Calculated properties

[DFT (LDA)] Si2GeAl (Cm): mean density of states in a window of roughly ±0.2 eV centred on EF = 0.341 states/eV per atom, mean Fermi velocity ⟨vF⟩ = 8.922 10⁵ m/s
[DFT (r2SCAN)] Mo₂V₃ (R-3m, #166), uniaxial strain ε = -2.25% along [0001]: average Poisson strain = 0.940 %
[hybrid DFT (HSE06)] WCdBa₂O₆ (I4/m, #87), under 6 GPa: calculated electronic band gap = 4.67 eV
[PBEsol+DMFT] VNbZr₂N₄ (P3m1, #156): largest local d moment surviving at long times in the paramagnet = 0.292 μ_B, largest instantaneous d-shell magnetic moment = 1.762 μ_B, quasi-particle mass in units of the bare band mass = 1.186
[DFT (r2SCAN)] MoCrTa₄Ti₄ (P-1, #2), (001)-plane biaxial strain: -1.2%: calculated electronic band gap = 0.00 eV
[DFT (PBEsol)] hafnium zirconate (P-4m2, #115), superlattice period 1 + 1: Tr(κL)/3 at 300 K = 3.854 W/(m K), phonon thermal conductivity κph in the plane normal to c at 300 K = 4.184 W/(m K), c-axis lattice thermal conductivity at 300 K = 3.194 W/(m K), κl,avg (300 K, no isotope scattering) = 3.859 W/(m K)
[rMS-RPBEl] Be₃MgSe₃Te (Pmm2, #25): effective mass of electrons = 0.36 m₀
[HISS] Hf₃BC₃ (P4/mmm, #123): V/N = 11.8 Å³/atom
[PET-MAD-S 1.6 (machine-learned potential)] Si4GeSn3 (Cmm2), +1.5% biaxial strain in the (001) plane (remark: without LO-TO splitting): highest Γ-point phonon frequency = 422 cm⁻¹
[GW (G0W0@PBEsol)] zinc-blende BeS (F-43m), -1% biaxial strain in the (110) plane: calculated lowest direct band-gap energy E_dir = 7.075 eV
[DFT (r2SCAN)] Cd₄Mg₂TeSSe₄ (C2/m, #12): lowest zone-center optical phonon frequency (negative if imaginary) = -27.44 cm⁻¹
[PET-MAD-S 1.6+D3(BJ) (machine-learned potential)] ZnHgCa₂S₄ (R3m, #160): E_form = -1.36 eV per atom
[DFT (PBEsol)] Be₅S₄Te (I-4m2, #119): effective mass of electrons = 0.39 m₀
[PET-OMAD-S (machine-learned potential)] In₂CdGeAs₄ (I-42m, #121): lowest zone-center optical phonon frequency (negative if imaginary) = 47.47 cm⁻¹, Tr(κL)/3 at 300 K = 8.015 W/(m K), phonon thermal conductivity κph in the plane normal to c at 300 K = 8.243 W/(m K), c-axis lattice thermal conductivity at 300 K = 7.558 W/(m K), κl,avg (300 K, no isotope scattering) = 8.083 W/(m K)
[DFT (r2SCAN)] Al₂Ga₂N₃As (Cmm2, #35) (remark: doubtful: the gap is so narrow that the bands may be crossed or inverted): calculated lowest direct band-gap energy E_dir = 0.097 eV
[HSE06+D3(BJ)] CdSbCl (P2₁/m, #11) (remark: doubtful: it relaxed to a cell whose proportions differ from the given one's by over 8%): calculated lowest direct band-gap energy E_dir = 1.227 eV, harmonic average of the effective mass of holes over crystal directions = 0.365 m₀